CsNbB2O6 (Pmn21) by r²SCAN+rVV10 => total magnetic moment per atom 0.0 μB per atom
monoclinic RbNbB<sub>2</sub>O<sub>6</sub> (Cm, no. 8) by r2SCAN => electron self-trapping energy 1.01 eV, self-trapped electron level depth 2.12 eV, Nb-centered electron polaron level depth 2.12 eV
monoclinic Y<sub>2</sub>CdSe<sub>4</sub> (P2/c, no. 13) by r²SCAN+rVV10 => formation enthalpy -1.7 eV atom⁻¹
trigonal Pt<sub>2</sub>GaPb<sub>2</sub> (P-3m1, no. 164) by r²SCAN, for its lowest face => γ<sub>s</sub> 0.19 J/m^2, Φ 3.88 eV